Simulation summary

Q: What does r²SCAN+rVV10 give for Pd2HgSb2 in P2_1/m (without spin polarization)?
A: The B0 is 80 GPa.

Task: estimate the PBE result for Sc4Zr3O12 in R3.
Answer: B0 181 GPa

Task: estimate the r²SCAN result for La2Rh3Ir3B4 in P6/mmm.
Answer: B0 225 GPa

Q: What does r²SCAN give for LuMgBC2 in C2/m?
A: The B0 is 111 GPa.

Q: What does r²SCAN give for CsTe2O6 in R-3m?
A: The B0 is 116 GPa.

Q: What does r²SCAN give for K2NiC2 in P-3m1?
A: The B0 is 40 GPa.

Task: estimate the PBE result for Sc2SbS in R-3m.
Answer: B0 79 GPa

Q: What does r²SCAN+rVV10 give for CsCl-type CsBr in Pm-3m?
A: The B0 is 18 GPa.
In experiments on CsBr (Pm-3m), the bulk modulus is 15.93 GPa (CsCl structure, 298 K, from single-crystal elastic constants).

Task: estimate the r²SCAN result for MgSbO3(OH) in Pm.
Answer: B0 134 GPa

Task: estimate the r²SCAN result for Tc2OsC in P-6m2.
Answer: B0 382 GPa

Task: estimate the PBEsol result for Heusler Mn2VAl in Fm-3m.
Answer: B0 208 GPa

Task: estimate the r²SCAN result for Li2SrO2 in P-3m1.
Answer: B0 84 GPa

Task: estimate the r²SCAN+rVV10 result for Y3BiO4Cl4 in R3m.
Answer: B0 40 GPa

Q: What does r²SCAN+U give for LiMn15O32 in Fmmm?
A: The B0 is 217 GPa.

Q: What does r²SCAN give for PdAg2Ga6 in P-3m1?
A: The B0 is 73 GPa.

Task: estimate the r²SCAN+rVV10 result for TlCuBr2 in I-42d.
Answer: B0 28 GPa

Q: What does PBE give for Y2Ir5B2 in R-3m?
A: The B0 is 216 GPa.

Q: What does r²SCAN give for Na2PtH6 in Fm-3m?
A: The B0 is 26 GPa.

Q: What does r²SCAN give for Zr2AsTe in P63/mmc?
A: The B0 is 102 GPa.

Q: What does r²SCAN give for Au3In2Sn4 in I-4m2?
A: The B0 is 73 GPa.

Q: What does PBE give for TaPt2 in Cmcm?
A: The B0 is 244 GPa.

Q: What does r²SCAN+rVV10 give for RbAgBr2 in Cmcm?
A: The B0 is 23 GPa.

Q: What does r²SCAN give for Ba4Pb3O10 in I4/mmm?
A: The B0 is 109 GPa.

Task: estimate the r²SCAN result for LiBr in P6_3/mmc.
Answer: B0 28 GPa
Experimentally, LiBr (Fm-3m) has a bulk modulus of 24.3 GPa (piston volume).